First-principles data

With r2SCAN+rVV10, we obtain for Cs2SnS14 [P2_1/c] a Cs 5p orbital occupancy per atom of 6.0, an occupied Cs 5p band centre relative to the VBM of -7.88 eV, a Sn 5s orbital occupancy per atom of 1.3, an occupied Sn 5s band centre relative to the VBM of -7.44 eV, a Sn 5p orbital occupancy per atom of 2.0 and a S 3p orbital occupancy per atom of 4.3.

With r2SCAN, we obtain for ThCr2Si2-type LaCo2P2 [I4/mmm] a plasma energy ħω_p of 3.71 eV, an rms electron group velocity at EF of 4.19 ×10⁵ m/s, a λ × ρ0 of 15.8 ×10⁻¹⁶ Ω m², a ħω_p,min of 2.56 eV, a max. plasma freq. of 4.16 eV and an electrical resistivity times electron mean free path (ρ·λ) for transport along the best axis of 12.9 ×10⁻¹⁶ Ω m².

Calculations on Ba6RhP2Cl3 [C2/m] with r2SCAN+rVV10 yield a formation enthalpy of -1.76 eV per atom.

Calculations on Hf3Zr3FeBi2 [P-62m] with r2SCAN yield an absolute value of the spin moment μS at the Fe site (SOC included) of 1.91 Bohr magnetons.

Calculations on NiPdGa [Cm] with r2SCAN yield a Ni–Ga nearest-neighbor distance of 2.48 Å, a Pd–Ga nearest-neighbor distance of 2.48 Å and a shortest Ni–Ni distance of 2.50 Å.

With r2SCAN, we obtain for Sc8As3PSe3 [R-3m] a Sc–P nearest-neighbor distance of 2.61 Å, a Sc–As nearest-neighbor distance of 2.66 Å and a Sc–Se nearest-neighbor distance of 2.75 Å.

With r2SCAN, we obtain for cubanite (CuFe2S3) [Pnma] an elastic tensor component C11 of 113 GPa, an elastic tensor component C12 of 46.0 GPa, an elastic tensor component C13 of 48.3 GPa, an elastic tensor component C22 of 108 GPa, an elastic tensor component C23 of 55.5 GPa and an elastic tensor component C33 of 110 GPa.

With r2SCAN, we obtain for Th2Ni2Te [C2/m] a calculated energy gap of 0.00 eV.